First-principles data

formula  case  method  remark  bond length d_O–P in the product for the bond formed in the reaction [Å]
a-SiO$_{2}$ with 4.1 surface OH sites per nm²  etch step (*O)SiF3 + PF5(g) → *OPF4 + SiF4(g) (PF5 breaking the last Si-O back bond; once the site has reacted with 2 HF), at the Si atom initially coordinated to three F at 1.56, 1.57 and 1.57 Å and one O at 1.60 Å, breaking the 1.60 Å bond, 1.45 nm² supercell  r2SCAN+rVV10  one patch of a glass that a learned potential made; one site of one small amorphous model; the surface is metastable, as it has a lower form  1.55